Simulation summary

crystal  space group  theory  result
copper manganese gallium telluride Cu2MnGaTe4  #121  r2SCAN+rVV10  principal component of the electric field gradient at the tellurium site 22.2 ×10²¹ V/m²; EFG asymmetry (Te) 0.06
RbBe2P3O10  C2/c  r2SCAN  principal component of the electric field gradient at the rubidium site 2.71 ×10²¹ V/m²; EFG asymmetry (Rb) 0.67; magnitude of e²qQ/h at the Rb site 8.75 MHz; Rb NQR frequency ν_NQR (highest line) 4.70 MHz; principal component of the electric field gradient at the beryllium site 0.164 ×10²¹ V/m²; EFG asymmetry (Be) 0.59
Cr1 S1 Te1  #216  r2SCAN  principal component of the electric field gradient at the chromium site -1.89 ×10²¹ V/m²; EFG asymmetry (Cr) 0.16; magnitude of e²qQ/h at the Cr site 6.87 MHz; Cr NQR frequency ν_NQR (highest line) 3.45 MHz; principal component of the electric field gradient at the tellurium site 18.2 ×10²¹ V/m²; EFG asymmetry (Te) 0.10
UCoSn intermetallic  #189  r2SCAN  principal component of the electric field gradient at the tin site 7.10 ×10²¹ V/m²; EFG asymmetry (Sn) 0.95
O8 P2 W1  #62  r2SCAN+rVV10  principal component of the electric field gradient at the tungsten site -14.1 ×10²¹ V/m²; EFG asymmetry (W) 0.45
Al2 Mn3 O12 Si3  #230  r2SCAN+U  principal component of the electric field gradient at the manganese site -3.76 ×10²¹ V/m²; EFG asymmetry (Mn) 0.24; magnitude of e²qQ/h at the Mn site 30.0 MHz; Mn NQR frequency ν_NQR (highest line) 8.90 MHz; principal component of the electric field gradient at the aluminum site 0.61 ×10²¹ V/m²; EFG asymmetry (Al) 0.00
barium rhodium silicide BaRh2Si2  #70  r2SCAN  principal component of the electric field gradient at the silicon site 4.42 ×10²¹ V/m²; EFG asymmetry (Si) 0.51
K2SrP2O6  C2/m  r2SCAN  principal component of the electric field gradient at the potassium site 0.84 ×10²¹ V/m²; EFG asymmetry (K) 0.24; magnitude of e²qQ/h at the K site 1.22 MHz; K NQR frequency ν_NQR (highest line) 0.618 MHz; principal component of the electric field gradient at the strontium site -1.87 ×10²¹ V/m²; EFG asymmetry (Sr) 0.05